With PET-MAD-S 1.6 (machine-learned potential), we obtain for Ta3Nb5W6 (space group Amm2) an average volume per atom of 17.1 Å3/atom.
Calculations on Zr4NbN4 (space group I4/m) with TM yield a near-Fermi-level density of states (DOS, window half-width ≈ 0.4 eV) of 0.353 states/eV per atom.
Calculations on a free-standing 2D crystal of Hf2ZrTiSe8 (space group C2/m) (3L) with LDA yield a calculated VBM–CBM gap of 0.00 eV.
Calculations on a (100)-oriented surface of TlNiO3 (space group Pnma) (thickness t = 8.0 Å) with r2SCAN yield a near-Fermi-level density of states (DOS, window half-width ≈ 0.2 eV) of 0.122 states/eV per atom, a spin polarisation near the Fermi level of 97.04 % and a maximum spin magnetic moment on a single atom of 0.937 μ_B.